Calculated properties

crystal  space group  system  functional  remark  result
V2C  P-3m1  -  DFT (LDA)  doubtful  ⟨v_F⟩ 2.079 10⁵ m/s
BaSrRhGe  R3m  -3% biaxial strain in the (0001) plane  DFT-PBEsol  doubtful  ⟨v_F⟩ 2.342 10⁵ m/s
LiBi  P6₃/mmc  -  DFT (r2SCAN)  -  ⟨v_F⟩ 6.458 10⁵ m/s; E − E(P4/mmm) 197.2 meV/atom
InBi  P4/nmm  +4.5% biaxial strain in the (100) plane, other dimensions held  WC  doubtful  ⟨v_F⟩ 6.125 10⁵ m/s
Sr₃Ga  P4/mmm  -  DFT (LDA)  doubtful  ⟨v_F⟩ 3.157 10⁵ m/s
HfPd₂In  P4/mmm  -  SCAN  doubtful  ⟨v_F⟩ 5.663 10⁵ m/s
Pd₃Al  Cmmm  on the lattice of Ni3Al  DFT (LDA)  doubtful  ⟨v_F⟩ 5.202 10⁵ m/s
HfN  P6₃/mmc  -1.5% uniaxial strain along [0001]  DFT (LDA)  doubtful  ⟨v_F⟩ 5.001 10⁵ m/s
MgCa  Pm-3m  -  WC  doubtful  ⟨v_F⟩ 5.336 10⁵ m/s
ZnRhTe  F-43m  +2.4% biaxial strain in the (110) plane  LDA+SOC  -  ⟨v_F⟩ 5.692 10⁵ m/s
ordered Sn₀.₅Si₀.₅C  Pmm2  -  rev-vdW-DF2  doubtful  ⟨v_F⟩ 6.469 10⁵ m/s
AuCu3-type LaSn₃  -  -  DFT (r2SCAN)  -  ⟨v_F⟩ 6.593 10⁵ m/s
MgLi₃  Pm-3m  on the lattice of MgGa3  DFT-PBEsol  doubtful  ⟨v_F⟩ 7.593 10⁵ m/s
Zr₂PbB  R-3m  on the lattice of Zr2GaB  HISS  doubtful  ⟨v_F⟩ 7.127 10⁵ m/s
TaMo  Fd-3m  -  DFT (r2SCAN)  doubtful  ⟨v_F⟩ 6.796 10⁵ m/s
PdAgGa₂  P4/mmm  -  DFT (LDA)  doubtful  ⟨v_F⟩ 8.133 10⁵ m/s
WRhNi2  I4/mmm  -1.5% biaxial strain in the (100) plane  AM05  -  ⟨v_F⟩ 3.292 10⁵ m/s; energy relative to the unstrained structure 5.928 meV/atom; avg. in-plane stress (+ = tension) -5.322 GPa
InBi2  P6/mmm  +1.6% uniaxial strain along [1-100], other dimensions held  DFT (r2SCAN)  doubtful  ⟨v_F⟩ 10.64 10⁵ m/s
B2 IrAl  -  +1.5% uniaxial strain along [001], other dimensions held  OFR2  doubtful  ⟨v_F⟩ 4.052 10⁵ m/s
SnGe  C2/m  -3.6% biaxial strain in the (010) plane  DFT (r2SCAN)  doubtful  ⟨v_F⟩ 9.922 10⁵ m/s
CsCl-type PbS  -  at 6 GPa  r²SCAN+D3(BJ)  -  ⟨v_F⟩ 5.120 10⁵ m/s
RuIr₃  Pm-3m  -  MS-B86bl  doubtful  ⟨v_F⟩ 6.873 10⁵ m/s
AsTe  Cmcm  -  optB88-vdW  doubtful  ⟨v_F⟩ 11.21 10⁵ m/s
L10 AuCu  -  +0.8% uniaxial strain along [110]  WC  doubtful  ⟨v_F⟩ 9.422 10⁵ m/s
L12 Ni₃Sn  -  -1% biaxial strain in the (001) plane  optB88-vdW  -  ⟨v_F⟩ 1.434 10⁵ m/s
FeS  P63/mmc  -  DFT (LDA)  doubtful  ⟨v_F⟩ 2.572 10⁵ m/s
IrPd₃  Pm-3m  -  r²SCAN+rVV10  doubtful  ⟨v_F⟩ 3.472 10⁵ m/s
W₃In  P4/mmm  -  DFT-PBEsol  doubtful  ⟨v_F⟩ 4.239 10⁵ m/s
ordered Ge₀.₇₅Sn₀.₂₅  Fm-3m  -  LAK  doubtful  ⟨v_F⟩ 11.21 10⁵ m/s
ZrZnPbAl  Pmmm  -  DFT (LDA)  doubtful  ⟨v_F⟩ 5.883 10⁵ m/s
FeAu  P4/mmm  -  DFT-PBEsol  doubtful  ⟨v_F⟩ 3.269 10⁵ m/s
V₂MoFe  Fm-3m  -  hybrid DFT (HSE06)  doubtful  ⟨v_F⟩ 3.591 10⁵ m/s